Mo2STe3, Bi substituting for Te (site 2 of 3) in a sheet, 1 in 18 / PBEsol (remark: doubtful) / WF 5.06 eV
tetragonal BaPd2GeAs in I4/mmm, (100) slab, 8.8 Å thick / v2-sregTM / WF 3.65 eV
monoclinic Ni3Cu4 in C2/m, (100) slab, 16.1 Å thick / r2SCAN+rVV10 / WF 4.46 eV
Ba2PdGe in R3m, (11-20) surface, 9.0 Å film / PBEsol / WF 2.69 eV